second transition state in the aqueous cleavage of the Si-O bond of Si(CH2NH2)(OH)2-OSiH3 (a cluster model of a low-k film or a silane's monolayer) by water (helped by H3PO4), 3 further explicit waters, etchant at 1 mol/L, associative path; at this point: H transfer by ωB97M-V/SMD//B3LYP-D4 → Wiberg bond order (WBO) of the silicon–oxygen bond to the leaving group 0.52, IAO charge on the central Si atom 1.77 e, IAO charge on the leaving O -0.99 e